DFT results

## gaseous (CH3)2CS
ωB97M-V//ωB97X-D3(BJ) results
remark: not checked against measurements
adiabatic ionization energy: 8.47 eV

## gaseous Si(O)HBr, name: bromohydridooxosilicon
r2SCAN-D4//ωB97X-D3(BJ) results
remark: the ion is at best metastable
adiabatic ionization energy: 10.38 eV

## gaseous ZnEt(tBu), name: (tert-butyl)(ethyl)zinc
ωB97M-V//ωB97X-D3(BJ) results
remark: not checked against measurements
adiabatic ionization energy: 7.60 eV

## gaseous CCl2Br2, name: dibromodichloromethane
ωB97M-V//ωB97X-D3(BJ) results
remark: not checked against measurements; the ion is at best metastable
adiabatic ionization energy (the cation is rearranged): 10.17 eV